Simulation summary

Crystal & Space group & Method & Remark & Theoretical band gap [eV] \\
\hline
Cs3CuHf2Te10 & P-1 & hybrid DFT (HSE06) & - & 1.75 \\
Al8FeMg3O36Si10 & C2 & r2SCAN+U & - & 3.51 \\
Na5O4Pb & Pmmn & DFT (r2SCAN) & - & 0.37 \\
Cl6CsTlV & C2 & hybrid DFT (HSE06) & - & 1.71 \\
Cr2CuHO4 & P-6m2 & hybrid DFT (HSE06) & - & 3.51 \\
stenonite (AlCF5O3Sr2) & - & hybrid DFT (HSE06) & - & 7.57 \\
AgCd2O6W & C2/m & hybrid DFT (HSE06) & - & 1.87 \\
F12InK6 & R-3 & hybrid DFT (HSE06) & - & 3.48 \\
NaBeTiTe3 & P21/m & hybrid DFT (HSE06) & - & 0.59 \\
CH5BN2S & Pnma & r2SCAN+rVV10 & - & 4.21 \\
Cs3Pr2SmTe6 & C2/m & hybrid DFT (HSE06) & 4f levels left out & 1.89 \\
AlCdIO6 & P-31c & hybrid DFT (HSE06) & - & 3.91 \\
Au2CaMgZn2 & P-3m1 & DFT (r2SCAN) & - & 0.00 \\
LiCdRuF6 & P-31c & DFT (r2SCAN) & - & 0.88 \\
Ag2CeS6Sc2 & C2/m & hybrid DFT (HSE06) & - & 1.82 \\
Nd4Re2O11 & P42/n & hybrid DFT (HSE06) & 4f levels left out & 1.64 \\